Simulation summary

When Mo2Rh2Pt5 in C2/m is calculated with DFT (PBEsol), the bulk modulus is 298 GPa.

We ran hybrid DFT (HSE06) on RhAsSe in P213 and found that its bulk modulus is 151 GPa.

We ran PET-OMAD-S+D3(BJ) (machine-learned potential) on InGaTe5 in Cmc21 and found that its bulk modulus is 31 GPa.

When UN in Fm-3m is calculated with MACE-MPA-0 (machine-learned potential), the bulk modulus is 203 GPa. In experiments on it, the bulk modulus is 203 GPa.

We ran SevenNet-0 (machine-learned potential) on YScTi2O7 in C2 and found that its bulk modulus is 122 GPa.

When Cu5Al11 in P4mm is calculated with hybrid DFT (HSE06), the bulk modulus is 97 GPa.

We ran DFT (PBEsol) on RuRhNi2 in I-4m2 and found that its bulk modulus is 280 GPa.

We ran EAM (force field) on Ag5CuAu in P2/m and found that its bulk modulus is 113 GPa.